DFT results

At the r²SCAN level, a neutral Sn-on-S antisite (site 2 of 5) in Zr2Sn2S7Se [Cm] (24-atom cell) shows a mean outward shift of the defect site's first shell of neighbours of 0.122 Å and a largest shift of a host atom of 0.430 Å.